DFT results

* amorphous Ga-Zn oxide (Ga:Zn = 1:1), O atom (neighbours Ga at 1.84 Å (which has 4 O), Zn at 1.90 Å (4 O), Zn at 1.92 Å (5 O)), defect-free, quenched sample 4, 1 eV broadening, energy scale calibrated to ZnO's measured peak: r2SCAN with a full core hole (remark: not checked against measurements; a learned potential made the glass) X-ray absorption cross-section σ at O K-edge peak 1 of 3 1.11 Mb, O K-edge absorption cross section at the 2nd of 3 peaks 1.17 Mb, σ_abs at the 3rd of 3 O K-edge peaks 0.46 Mb
* amorphous InGaZnO4 cooled from the melt at 270 K/ps, O atom (neighbours Zn at 1.93 Å (which has 4 O), Zn at 2.09 Å (4 O), In at 2.18 Å (4 O), In at 2.23 Å (6 O); 3.15 Å from the defect) at an O vacancy (charge 0; the missing O was bonded to 2 In and 1 Ga; nearest metals In at 1.7 Å, In at 1.8 Å, Ga at 2.4 Å, Ga at 3.5 Å and In at 3.7 Å), 1 eV line broadening, absolute energy scale set by the measured peak of ZnO: r2SCAN with a full core hole (remark: not checked against measurements; a learned potential made the glass; includes a lasting rearrangement of the glass) X-ray absorption cross-section σ at O K-edge peak 1 of 4 0.92 Mb, O K-edge absorption cross section at the 2nd of 4 peaks 0.68 Mb, σ_abs at the 3rd of 4 O K-edge peaks 0.58 Mb, maximum cross-section of the 4th of 4 peaks in the O K-edge absorption spectrum 0.38 Mb